{"formula": "monoclinic N1 Zr6", "sg": "No. 12", "case": "arsenic on the nitrogen site, site fraction 1/4", "xc": "r²SCAN", "cell parameter a [Å]": 5.708, "b-axis lattice constant [Å]": 9.922, "lattice parameter c [Å]": 5.317, "mean distance between the dopant and its 6 nearest neighbours [Å]": 2.542, "per-atom volume change ΔV/V0 [%]": 3.866}
{"formula": "tetragonal Ru1 Sn3 Sr1", "sg": "No. 107", "xc": "r²SCAN", "cell parameter a [Å]": 4.835, "lattice parameter c [Å]": 11.08, "volumetric mass density [g/cm^3]": 6.988, "⟨dNN⟩ [Å]": 2.760, "minimum interatomic distance [Å]": 2.525}